{"formula": "amorphous InGaZnO4 (cooled at 270 K/ps)", "case": "O atom (bonded to 1 In, 1 Ga and 2 Zn at 1.93 to 2.20 Å), defect-free, quenched sample 7", "xc": "HSE06 on r2SCAN geometries", "remark": "such values missed their lab check; a learned potential made the glass", "¹⁷O quadrupolar coupling constant C_Q [MHz]": 4.51}
{"formula": "cubic RhAl", "sg": "#221", "case": "free-standing 1.05 nm thick (110) film, 5 atomic layers, 300 K, current along [1-10]", "xc": "PBEsol on rescaled r2SCAN geometries", "remark": "not checked against measurements", "conductance per unit width in the ballistic limit (Fermi energy shifted by -0.2 eV) [G₀/nm]": 6.25, "conductance per unit width in the ballistic limit (Fermi energy shifted by -0.1 eV) [G₀/nm]": 5.66, "conductance per unit width in the ballistic limit (Fermi energy shifted by +0.1 eV) [G₀/nm]": 5.35, "conductance per unit width in the ballistic limit (Fermi energy shifted by +0.2 eV) [G₀/nm]": 6.16}
{"formula": "Ge", "sg": "Fd-3m", "case": "perfect 60° dislocation, Burgers vector 1/2⟨110⟩, line along ⟨110⟩, glide plane (111), core structure: glide set, with a 5/7 ring and a single period, dipole array with cores 20 Å apart", "xc": "HSE06 on r2SCAN geometries", "remark": "the same calculation in r2SCAN missed its lab check; the cell has little or no gap, so it may not be converged; depends a little on where the elastic correction puts the line; the structures' cores lie at unlike spacings", "core energy relative to the lowest-energy core structure in r2SCAN [eV/Å]": 0.107}
{"formula": "pseudomorphic Mo on Ru(0001)", "xc": "r2SCAN+rVV10", "minor principal misfit strain against its own bcc (110) (+ tensile, − compressive) [%]": -14.2, "ε_1 relative to its own bcc (110) (principal misfit strains ε_1 ≥ ε_2, tension positive) [%]": 5.1, "misfit strain ε_m, fcc (111) reference at equal volume per atom (tensile positive) [%]": -3.7}
{"formula": "W segregated at the Σ9 (221)[1-10] symmetric tilt grain boundary in fcc Cu", "case": "one solute atom per 0.77 nm²", "xc": "r²SCAN", "remark": "only its sign was checked against measurements", "Rice-Wang strengthening energy per solute atom (positive = strengthening, negative = embrittling), solute in its most stable site on either fracture surface [eV]": -0.02, "change in work of separation per unit area (solute at its most stable site on either fracture surface) [J/m2]": 0.00}
{"formula": "bare (10-10) face of beta-Si3N4", "case": "Al atom (in CH3Al; bonded to C, and to 3 N of the surface) of reacted AlMe2Cl (split into CH3Al (on N), CH3 (on Si) and Cl (on Si)), coverage 0.76 per nm²", "xc": "r2SCAN ΔSCF on r2SCAN+rVV10 geometries", "remark": "not checked against measurements; other products may be lower", "ΔE_B(Al 2p3/2) relative to gaseous Me2AlCl (reference Al bound to 2 C and Cl) [eV]": -0.86, "initial-state part of the Al 2p3/2 shift (relative to Al bonded to 2 C and Cl in gaseous AlMe2Cl) [eV]": 0.60, "final-state (screening) part of the Al 2p3/2 shift (relative to Al bonded to 2 C and Cl in gaseous AlMe2Cl) [eV]": -1.46}
{"formula": "loss of one H atom from adsorbed CH3CH2C to the Rh(211) surface, leaving CH3CHC* and H*", "xc": "rev-vdW-DF2", "breaking C-H bond distance at the TS [Å]": 1.62, "imaginary frequency of the transition state (magnitude, rigid slab) [cm⁻¹]": 839, "total net Bader charge of the adsorbed species in the TS geometry [e]": -0.26, "ΔZPE‡ (forward) [eV]": -0.15}
{"formula": "Σ65 (970)[001] symmetric tilt grain boundary in bcc W", "xc": "PBEsol + Landauer transport", "remark": "the same calculation in r2SCAN missed its lab check", "RA [fΩ m²]": 0.884, "average electron reflection coefficient [%]": 44.2, "conductance per area from the Landauer formula [×10¹⁵ S/m²]": 0.5004}
{"formula": "transition state of the gas-phase reaction Ru(cymene) + Si(OH)(NH2)3 → RuH(OSi(NH2)3)(cymene)", "case": "triplet path; second reactant: a molecular model of a silanol on nitride; surface modeled: silicon nitride; cymene: p-cymene", "xc": "ωB97X-D3(BJ)", "remark": "another of the model's groups binds in the highest saddle, which may lie too low", "imaginary frequency magnitude [cm⁻¹]": 733, "d(Ru–N) of the additional bond between the reactants [Å]": 2.16, "Mayer bond order of the additional Ru–N bond between the two reactants": 0.44, "overall charge on the first reactant's atoms by Hirshfeld (stockholder) partitioning [e]": 0.30, "net spin population on the first reactant fragment": 1.50}
{"formula": "monoclinic ZrO2", "sg": "#14", "case": "Pt_{Zr} center, in its lowest form at each charge", "xc": "DD-r2SCAN", "remark": "not checked against measurements", "relaxation volume of the defect with charge -2, electron chemical potential at the VBM [Å^3]": 5.2, "relaxation volume ΔV_rel of the -2 charge state, Fermi energy at the conduction band edge [Å^3]": 4.6, "formation energy shift per percent of tensile biaxial (001) strain, q = -2, at E_F = E_V [meV/%]": -201, "dE_f/dε (uniaxial stress ∥ [100], tensile ε > 0, q = -2, E_F = E_VBM) [meV/%]": -74}
{"formula": "Si3Ge (P-4m2) with P on 6.25% of the Ge sites (7.5×10²⁰ cm⁻³)", "case": "ordered alloy, periodic array of neutral dopants, at the undoped r2SCAN lattice, no spin-orbit coupling", "xc": "TASK on r2SCAN geometries", "remark": "the same calculation in HSE06 missed its lab check; the sampled k-points may miss some valleys", "E_F − E_V [eV]": 1.203, "electron conductivity effective mass [m₀]": 0.440, "plasma energy E_p without background dielectric screening [eV]": 1.54}
{"formula": "amorphous SiO2 with 4.1×10¹⁴ OH/cm²", "case": "tricarbonyl(1,3-cyclohexadiene)ruthenium adsorbed on a full inhibitor layer of acetic acid (bound by AcOH + OH* → C2H3O2* + H2O; 3.4 per nm²), less one molecule per cell,, 1.45 nm² cell", "xc": "ωB97M-V//r2SCAN+rVV10", "remark": "not checked against measurements; one patch of a glass that a learned potential made; the slab has a lower form", "adsorption energy for molecular (undissociated) adsorption, negative if favorable [eV]": -0.75}